| Crystal | System | Functional | Remark | Core-level C 1s binding-energy shift (relative to C bonded to 2 H, N and C in gaseous Ta(NtBu)(NEt2)3, a mean over 6 such atoms) [eV] |
|---|---|---|---|---|
| amorphous InGaZnO4 with 6.9 OH groups/nm² | C atom (in C8H20N2OTa; bonded to 2 H, N and C; one of 2 alike) of the adsorbed product of the step O-Ta(NtBu)(NEt2)2* + H2O → O-Ta(NtBu)(NEt2)(OH)* + HNEt2 (earlier: Ta(NtBu)(NEt2)3 binds at O-H and loses NEt2 as HNEt2), surface coverage 0.86 nm⁻² | PBEsol ΔSCF on r2SCAN+rVV10 geometries | not checked against measurements; one small patch, and a learned potential made the glass; the surface is metastable, as it has a lower form; the product may have lower forms | -1.12 |